DFT results

In2TeSe (space group Fmmm), -2.25% biaxial strain in the (010) plane; vdW-DF-cx; calculated band gap 0.0 eV
SnClF3 (space group No. 63), at 4 GPa; HSE06+D3; calculated band gap 3.8 eV
Y-Ni-Sn compound Y3Ni4Sn4 (space group No. 71); r2SCAN; calculated band gap 0.0 eV
GaVO4 (gallium vanadium oxide) (space group No. 141); N12-SX; calculated band gap 4.7 eV
BaCaSeTe (space group R3m); HSE06; calculated band gap 2.4 eV
AuBiO2 (space group C2/m); PBE0; calculated band gap 2.4 eV
VFe5S8 (vanadium iron sulfide) (space group No. 6), -2.4% biaxial strain in the (001) plane; vdW-DF2; calculated band gap 0.0 eV
cubic double perovskite Sr2AlNbO6, +3% biaxial strain in the (001) plane; M06-2X; calculated band gap 7.8 eV